First-principles data

rhombohedral iron aluminum oxide (Fe<sub>3</sub>AlO<sub>6</sub>) (R3) by r2SCAN → net magnetization 0.50 μ_B/atom
tetragonal zirconium cobalt hydride (Zr<sub>2</sub>CoH<sub>5</sub>) (I4/m) by r2SCAN → density 6.02 g/cm^3, energy relative to competing phases 49 meV/atom, E<sub>coh</sub> 3.94 eV per atom, DOS(E<sub>F</sub>) 0.24 per eV per atom
monoclinic iron tin sulfide (FeSnS<sub>3</sub>) (Cc) by HSE06 → theoretical energy band gap 1.07 eV
cubic Lu-U-Rh compound LuURh<sub>2</sub> (Fm-3m) by r2SCAN → density 13.12 g/cm^3, E<sub>coh</sub> 5.85 eV per atom, DOS(E<sub>F</sub>) 0.974 per eV per atom
Li5Co2F12 (P312) by r²SCAN+U → formation energy -2.60 eV per atom
hexagonal lutetium bismuth fluoride (LuBiF<sub>6</sub>) (P-6) by r2SCAN → net magnetization 0.00 μ_B/atom
tetragonal silver bismuth oxide (Ag<sub>2</sub>BiO<sub>4</sub>) (I4<sub>1</sub>/a) by PBE → net magnetization 0.00 μ_B/atom
tetragonal potassium indium telluride (KInTe<sub>2</sub>) (I4/mcm) by an optimally tuned hybrid (PBE-based) → tuned short-range exact-exchange mixing parameter 32.8 %, WF spread Ω for the orbital used to tune the hybrid 2.90 Å²